formula; symmetry; system; method; remark; result
orthorhombic YNiGe; Pnma, #62; r2SCAN structure, axes b < a < c; LAK; -; "resistivity–mean free path product for transport along a, constant-λ approximation 19.8 ×10⁻¹⁶ Ω m²; (ρ₀λ)_b, constant mean free path 11.0 ×10⁻¹⁶ Ω m²; ρ₀λ product along c (constant mean free path approximation) 22.4 ×10⁻¹⁶ Ω m²; product of bulk resistivity and electron mean free path ρ_0λ (constant λ, conductivity averaged over directions) 16.1 ×10⁻¹⁶ Ω m²"
clean Ge(111)-(2×2) with adatoms; -; neutral As atom on Ge's site, 1.66 nm² cell; r2SCAN+rVV10; -; "mean length of the As atom's bonds to the host (in an adatom's place) 2.67 Å; mean length of the As atom's bonds to the host (in the top atomic layer (a threefold site)) 2.46 Å; mean As–host bond length d_avg at a site in the second atomic layer 2.55 Å; average As–host bond length for As in the third atomic layer 2.45 Å; mean distance from arsenic in the sixth atomic layer to its bonded host neighbours 2.48 Å"
InGaZnO4; P2/m; F on O's site next to Li on Zn's site, Ga and Zn ordered in rows, charge +2, spin 1, on the O site with 3 In and 1 Zn at a mean 2.12 Å, about C1 symmetry, nucleus: O with 2 Ga at 1.86 to 2.11 Å and 2 Zn at 2.04 to 2.05 Å, 2.65 Å from the atom with the most spin; PBEsol on HSE06 geometries; -; "a_iso(¹⁷O) 0.13 MHz; axial component of the ¹⁷O hyperfine tensor, (A∥ − A_iso)/2 -4.95 MHz; ¹⁷O quadrupolar coupling constant C_Q -2.58 MHz; site spin magnetisation (Voronoi-cell integration) 0.062 electrons"
tricarbonyl(1,3-cyclohexadiene)ruthenium adsorbed on bare θ-TaN(0001), ending in Ta; -; coverage 1.12 per nm², intact; rev-vdW-DF2; "the same calculation in r2SCAN+rVV10 missed its lab check; the surface is metastable, as it has a lower form"; energy of adsorption, negative when adsorption is favorable -7.21 eV
cubic Al (aluminum); Fm-3m, #225; freestanding 1.79-nm-thick (100)-oriented thin film, 9 atomic layers, 300 K, current along [001]; RPBE on rescaled r2SCAN geometries; not checked against measurements; "ballistic conductance per unit width 33.1 G₀/nm; Sharvin conductance per unit area 1.40 ×10¹⁵ S/m²; ballistic conductance per area normalized to the bulk value 0.917; conductivity relative to bulk at the same constant relaxation time 0.879"
wurtzite AlN containing 33.3 at.% scandium relative to total cations; -; stress-free, one quasi-random Al32Sc16N48 cell; HSE; -; "cell length a 3.263 Å; cell length c 4.996 Å"
HNMe2 adsorbed on fluorinated monoclinic HfO2(-111), with 18.3 F per nm²; -; coverage 0.76 per nm², intact; rev-vdW-DF2//r2SCAN+rVV10; "not checked against measurements; the surface is metastable, as it has a lower form; a bond of the surface opens"; energy of adsorption, negative when adsorption is favorable -1.17 eV
(La, Nb) co-doped monoclinic ZrO2 (P21/c) with 3.12% La and 3.12% Nb on the cation sites; -; stress-free, one quasi-random Zr30LaNbO64 cell; HSE; not checked against measurements; theoretical E_g (counting any defect levels) 4.62 eV
amorphous In-Ga-Zn oxide (In:Ga:Zn = 1:1:2); -; "O atom (bonded to 1 In, 1 Ga and 1 Zn; 2.75 Å from the defect) at interstitial H (charge +1; as a hydroxyl; nearest metals Zn at 2.5 Å, Zn at 2.6 Å, In at 2.7 Å, In at 2.8 Å and Ga at 2.9 Å)"; r²SCAN; "not checked against measurements; a learned potential made the glass; includes a lasting rearrangement of the glass; without the cell's charged background, about 0.2 eV higher per unit of positive charge; with the core hole its sign may differ"; "initial-state O 1s binding energy relative to the average for oxygen in the defect-free film -0.17 eV; initial-state chemical shift of the O 1s XPS binding energy from the same atom's defect-free value 0.05 eV"
α-cristobalite SiO2(101) with 4.9 Si-CH3 per nm²; -; "surface Si atom (bonded to 4 O; 2.8 Å below the surface's top heavy atom; one of 4 alike)"; HSE06 ΔSCF on r2SCAN+rVV10 geometries; its lab check passed, but had no case like this; vacuum-referenced Si 2p3/2 core-level binding energy calibrated against one experimental peak 107.51 eV
V_O + 2 H near the a-Al2O3/a-InGaZn4O7 interface; -; 6.4 Å into the amorphous InGaZn4O7 from interface 1; HISS; "one site in one model; the glass itself may hold the carrier; the passivant doesn't stay bonded at the defect; a nearby site is lower; a lower state of another sort isn't counted; includes a wider rearrangement of the stack; the same calculation in HSE06 missed its lab check"; "E_t − E_v (+4/+2), a-InGaZn4O7 2.45 eV; E_t − E_v (+2/0), a-InGaZn4O7 3.33 eV"
MoO2Br2 + SiH2 → MoO2(SiH2Br)Br (insertion, gas phase); -; -; r2SCAN-D4//ωB97X-D3(BJ); "the same calculation in ωB97M-V missed its lab check on transition metals' reaction enthalpies; a species has a lower, rearranged form"; enthalpy change from reactants to products at 298 K -207.9 kJ mol⁻¹
O2 on a fluorinated rutile TiO2(110) slab with 5.2 terminal and 5.2 bridging F per square nanometre; -; coverage 0.87 per nm², intact; r2SCAN+rVV10; the surface is metastable, as it has a lower form; "sum of the net atomic Bader charges over the adsorbate 0.00 e; adsorption-induced change in vacuum level, ΔE_vac -0.04 eV; modulus of the adsorbate's Hirshfeld-projected spin magnetic moment 1.99 Bohr magnetons"
gas-phase reaction In(OMe)3 → In(OMe)2 + OMe; -; -; CCSD(T)//PBE0-D3(BJ); not checked against measurements; DH_298 (bond dissociation enthalpy) 286.1 kJ mol⁻¹
gaseous PCl2(OEt); -; name: dichloro(ethoxy)phosphine; ωB97X-D3(BJ); -; "P partial atomic charge (Hirshfeld) 0.28 e; Hirshfeld atomic charge of each Cl -0.11 e; ethoxide ligand charge (Hirshfeld) -0.05 e"
Rh; Fm-3m; dissolved Ag; optB86b-vdW on r2SCAN geometries; the same calculation in r2SCAN missed its lab check on differences between solutes; activation energy for vacancy-mediated diffusion at equilibrium, referenced to the most stable site 3.70 eV